Simulation summary

When NbSbTe (space group P4/nmm) (lattice parameters set to PuSbTe values) is calculated with PBEsol+SOC, the density of states within about 0.2 eV of the Fermi level is 1.074 states/eV per atom.

We ran vdW-DF-C09 on MgPb<sub>2</sub>NSb (space group P4/mmm) and found that its density of states within about 0.2 eV of the Fermi level is 0.346 states/eV per atom.

When InAg<sub>4</sub>Au (space group Cmmm) is calculated with LDA (VWN), the density of states within about 0.2 eV of the Fermi level is 0.281 states/eV per atom.

We ran optB86b-vdW+SOC on FeCo2Ga (space group Fm-3m) (at 6 GPa) and found that its density of states within about 0.2 eV of the Fermi level is 0.338 states/eV per atom, its largest spin moment on one atom is 2.694 μB and its largest orbital moment on one atom, in size is 0.051 μB.

When In<sub>2</sub>Lu<sub>6</sub>O (space group Fm-3m) (biaxially strained by +2% in the (001) plane, cell otherwise fixed) is calculated with DFT (PBEsol), the density of states within about 0.2 eV of the Fermi level is 0.881 states/eV per atom, the energy relative to the unstrained cell is 8.474 meV/atom and the mean in-plane stress, positive in tension is 3.072 GPa.

We ran DFT (PBEsol) on ZrRuSi (space group P-62m) (+3.6% shear strain between [1-100] and [0001]) and found that its density of states within about 0.2 eV of the Fermi level is 0.464 states/eV per atom, its energy relative to the unstrained cell is 8.105 meV/atom and its shear stress is 4.620 GPa.

We ran r2SCAN meta-GGA on ZrSiGe2 (space group Pmm2) and found that its density of states within about 0.2 eV of the Fermi level is 0.234 states/eV per atom.

When PuTe (space group Pm-3m) is calculated with HSE06 hybrid DFT, the density of states within about 0.2 eV of the Fermi level is 0.426 states/eV per atom, the spin polarisation near the Fermi level is 99.85 % and the largest spin moment on one atom is 5.591 μB.

When AsSb2Te4 (space group R-3m) is calculated with DFT-LDA, the density of states within about 0.2 eV of the Fermi level is 0.512 states/eV per atom, the shear modulus (Hill average) is 14.10 GPa, the Young's modulus (Hill average) is 38.75 GPa, the elastic constant C11 is 73.26 GPa, the elastic constant C12 is 47.95 GPa and the elastic constant C13 is 39.33 GPa.

We ran r2SCAN-L on Pd<sub>6</sub>MnTa (space group P4/mmm) (external pressure of 15 GPa) and found that its density of states within about 0.2 eV of the Fermi level is 0.266 states/eV per atom, its spin polarisation near the Fermi level is 29.64 % and its largest spin moment on one atom is 3.999 μB.

When Bi<sub>2</sub>Lu<sub>2</sub>Cs<sub>2</sub>S (space group I4/mmm) (uniaxial strain ε = +1.6% along [100]) is calculated with HSE06 hybrid DFT, the density of states within about 0.2 eV of the Fermi level is 0.195 states/eV per atom.

When Al<sub>2</sub>Co<sub>4</sub>NiCr (space group R-3m) is calculated with r2SCAN meta-GGA, the density of states within about 0.2 eV of the Fermi level is 0.601 states/eV per atom, the spin polarisation near the Fermi level is 28.14 %, the shear modulus (Hill average) is 99.25 GPa, the Young's modulus (Hill average) is 256.1 GPa, the elastic constant C11 is 382.9 GPa and the elastic constant C12 is 136.8 GPa.